Simulation summary

MGGAC predicts that a neutral Te-on-Bi antisite defect in monoclinic ordered BiSbSe1.5Te1.5 (C2/m) (30-site supercell) has a theoretical largest gap near EF of 0.434 eV and a theoretical E_LUMO − E_HOMO of 0.000 eV.
DD-r2SCANH gives tialite (Al2TiO5) a theoretical largest gap near EF of 6.038 eV and a theoretical E_LUMO − E_HOMO of 6.038 eV.